Calculated properties

## monoclinic Sn₁₂Cu₄Ni₈Zr₇Sc₅ (#6)
r²SCAN results
mean energy of a set of vacancies: 2.33 eV

## cubic perovskite PaRbO₃
r2SCAN+rVV10 results
formation energy: -3.40 eV/atom